DFT results

## ilmenite (TiFeO3)
HISS results
total magnetic moment per atom: 0.80 μ_B/atom